r²SCAN gives NiSeO3 (No. 62) a volume of 10.9 Å³/atom.

a fit to the RPA's screening (on r²SCAN's bands) predicts that In2IBr (Amm2) has an inverse screening radius of 1.13 Å⁻¹.

HSE06 gives Cs3LuCl6 (I4/m) a calculated smallest direct band-gap energy Eg,dir of 6.49 eV.

HSE06 gives LiLuW2O8 (No. 13) a volume of 12.0 Å³/atom.

PBE predicts that Mg2NiGa (No. 216) has an E_form of -0.13 eV/atom.

r²SCAN+rVV10 predicts that Mn4Fe2AlSi (No. 115) has a ρ_calc of 6.61 g/cc, a cohesion energy of 4.24 eV/atom and an electronic DOS g(EF) of 0.269 per eV per atom.

r²SCAN predicts that MnCoPt2Al2 (No. 123) has a volume of 13.5 Å³/atom.

HSE06 predicts that ReTeS (No. 216) has a calculated energy gap of 0.64 eV.

r²SCAN predicts that Hf3Ni2Ru2Si4 (No. 44) has a volume of 14.7 Å³/atom.

r²SCAN gives LiCaNi2P2 (No. 164) a volume of 14.3 Å³/atom.

r²SCAN+U gives FeV3O6 (R3) a highest magnetic moment on any atom of 3.84 μB, a saturation magnetisation μ_0M_s of 0.11 T and an energetic preference for ferromagnetism over the lowest-lying alternative ordering of -117 meV per magnetic atom.

PBE predicts that LiBaLaBeO4 (No. 36) has a magnetic moment of 0.00 μB per atom.